DFT results

Rh (space group Fm-3m), N at a vacancy trap site, N in 5-fold Rh coordination | r2SCAN | minimum N-Rh distance 1.97 Å | off-centre distance of nitrogen from the closest ideal rhodium site (vacated) 1.90 Å